According to PBE, Ba2TiPbO6 in P4mm, No. 99 has an electron effective mass of 0.49 electron masses.
At the HSE06@PBE level, a 2D slab of ordered WSe1.5Te0.5 in Pmc2_1, No. 26 (2 ML) shows a computed smallest direct gap of 1.500 eV.